zinc blende BeO with Mg on 8.33% of the cation sites, stress-free, one quasi-random Be44Mg4O48 cell by HSE06 on r2SCAN+rVV10 geometries (remark: this method missed its lab check) -> theoretical bandgap (counting any defect levels) 8.51 eV
ZnO (wurtzite), Be content 25% of cation sites, ε = +3% (biaxial), (0001) film, Zn$_{36}$Be$_{12}$O$_{48}$ SQS supercell, collective wurtzite-to-wurtzite inversion via the layered-hexagonal geometry by HSE06 on r2SCAN+rVV10 geometries -> theoretical bandgap (at the transition state) 3.47 eV